Compound	Case	Functional	Closest hafnium–carbon distance, charge state 0 [angstrom]	Hafnium displacement from the lattice site in the 0 charge state [angstrom]
3C-carborundum	Hf(Si)	HSE06 hybrid DFT	2.09	0.01